DFT results

reaction Ru(C2H5)Cp(CO)2* + O* → Ru(CH3CH)Cp(CO)2* + OH* on Ru(10-15) by r2SCAN+rVV10//rev-vdW-DF2 (remark: the same calculation in rev-vdW-DF2 missed its lab check) -> E_act vs. separately adsorbed reactants 2.75 eV
the reaction Al(CH3)3* + TiI4* → Al(CH3)3I* + TiI3* on Al-terminated γ-TiAl(110) by optB88-vdW//rev-vdW-DF2 (remark: the same calculation in rev-vdW-DF2 missed its lab check; an adsorbed state has a lower form, perhaps behind a barrier; the saddle is only one stage's, and another may be higher; DFT didn't follow the whole path; the top lies below the separated reactants or products) -> E_act vs. separately adsorbed reactants -0.76 eV
the reaction Mo(N(CH3)2)2* + O* → Mo(CH3NCH2)(N(CH3)2)* + OH* on Mo(111) by rev-vdW-DF2 (remark: this method missed its lab check) -> E_act vs. separately adsorbed reactants 0.90 eV
surface reaction RhCl(PF3)2(ads) + Si(ads) → Rh(PF3)2(ads) + SiCl(ads) on Rh(111) bearing 10.2 preadsorbed Si per nm², A = 1.57 nm² by r2SCAN+rVV10//rev-vdW-DF2 (remark: the same calculation in rev-vdW-DF2 missed its lab check on clean surfaces' barriers; an adsorbed state may be short-lived; it may split as it lands; the surface itself rearranges; the barrier may be too low, as DFT didn't follow the whole path; the slab's lower magnetic state isn't used) -> E_act vs. separately adsorbed reactants 0.61 eV
reaction Ir(Me-amd)(CO)2* + O* → Ir(Me-amd)(CO)* + CO2* on Ir(111), Me-amd: N,N'-dimethylacetamidinate by optB88-vdW//rev-vdW-DF2 (remark: the same calculation in rev-vdW-DF2 missed its lab check) -> E_act vs. separately adsorbed reactants 1.44 eV
the reaction NH3* + I* → NH2* + HI* on Mo/N-terminated β-Mo2N(001) by optB88-vdW//rev-vdW-DF2 (remark: the same calculation in rev-vdW-DF2 missed its lab check; the program warned about an electronic state) -> E_act vs. separately adsorbed reactants 2.37 eV